Simulation summary

The reaction O-SiMe2(NMe2)* + H2O → O-SiMe(NMe2)(OH)* + CH4 (co-reactant's ligand exchange; following O-H* + SiMe2(NMe2)2 → O-SiMe2(NMe2)* + HNMe2; the grafted Si is bonded to one O of the surface) on low-cristobalite SiO2(101) with 4.9 single silanol groups per square nanometre (1.63 nm² cell) was studied in ωB97M-V//r2SCAN+rVV10 with a CCSD(T) cluster correction (remark: not checked against measurements), where its precursor-state adsorption energy before reaction (negative = bound) equals -0.69 eV, its reaction energy after desorption of the gaseous product, relative to the separated reactants equals -1.12 eV, its pre-desorption reaction energy, from separated reactants to adsorbed products equals -1.30 eV and its desorption energy of the gas-phase product equals 0.18 eV.
The reaction BH3(g) → BH2* + H* (dissociative adsorption) at neighbouring atoms of two dimers in one row (bare Ge and bare Ge) on clean Si(001)-2×1 (2.36 nm² cell) was studied in rev-vdW-DF2//r2SCAN+rVV10 (remark: not checked against measurements), where its precursor-state adsorption energy before reaction (negative = bound) equals -1.63 eV, its reaction energy with the separated reactants as the zero of energy, to the product equals -0.87 eV and its energy of reaction from isolated reactants to product, at the best site identified equals -1.68 eV.
The etch step (*N)3Si(NH2) + H2O(g) → (*N)3Si(OH) + NH3(g) (H2O replacing NH2) on β-Si3N4(10-10) slab capped with 4.5 NH2/nm² and 4.5 NH/nm² (1.32 nm² cell) was studied in RPBE//r2SCAN+rVV10 (remark: not checked against measurements), where its adsorption energy of the pre-reaction complex (negative if exothermic) equals -0.19 eV, its relative energy of the separated products (separated reactants = 0) equals -0.65 eV, its reaction energy ΔE at the most favourable site found (isolated reactants to isolated products) equals -0.80 eV, its energy change on forming the adsorbed products from the separated reactants equals -0.69 eV and its desorption energy E_des of the volatile product equals 0.04 eV.
Within HSE06-D3(BJ)//r2SCAN+rVV10, the etch step (*Ge)SiCl3 + HCl(g) → *GeH + SiCl4(g) (HCl breaking the last Si-Ge back bond; once the site has reacted with 2 Cl2; Ge in place of two of the site's Si neighbours) on Si(100) 2×1 with both atoms of every dimer bearing one Cl (1.18 nm² cell) (remark: not checked against measurements; includes the strain of a crowded layer) is found to have an adsorption energy of the unreacted molecule (negative = exothermic) of -0.23 eV.
The reaction SiCl2(g) → SiCl2* (addition to dangling bonds; the Si atom bridges the two sites) at the two atoms of one dimer (bare Ge and bare Ge) on 2×1 reconstruction of the clean Ge(001) surface (2.56 nm² cell) was studied in HSE06-D3(BJ)//r2SCAN+rVV10 (remark: not checked against measurements; one of the step's bonds has already formed), where its precursor-state adsorption energy before reaction (negative = bound) equals -1.51 eV.
Within rev-vdW-DF2//r2SCAN+rVV10, the reaction SiH2Cl2(g) → SiHCl2* + H* (dissociative adsorption; SiHCl2 goes to the Si atom and H to the C atom) at an atom of a step's edge and the lower terrace's nearest (bare Si and bare C) on otherwise H-covered 4H-SiC(000-1) with bilayer steps (2.62 nm² cell) (remark: not checked against measurements) is found to have a precursor-state adsorption energy before reaction (negative = bound) of -0.38 eV and a reaction energy with the separated reactants as the zero of energy, to the product of -3.52 eV.
Within RPBE//r2SCAN+rVV10, the reaction EtSH → SEt* + H* (dissociative adsorption) on bare Mo(110) (1.12 nm² cell) (remark: not checked against measurements) is found to have a precursor-state adsorption energy before reaction (negative = bound) of -0.87 eV and a reaction energy with the separated reactants as the zero of energy, to the product of -2.45 eV.